Calculated properties

α-aluminium oxide, nearest-neighbor C_O–N_O pair, charge +3, atom: C with 1 N at 1.29 Å, 1 O at 1.47 Å and 2 Al at 2.18 to 2.22 Å, part of the defect by r2SCAN ΔSCF (remark: such values missed their lab check) → initial-state part of the C 1s shift (relative to C on Al's site at charge +1) -2.25 eV
pair of neutral N and Rh atoms in vacuum, lowest state identified, atoms colliding head-on, vs. initial relative kinetic energy by scalar-relativistic PBE0 (remark: not checked against measurements) → distance of closest approach (at 1000 eV) 0.4266 Å, distance of closest approach (at 3000 eV) 0.2772 Å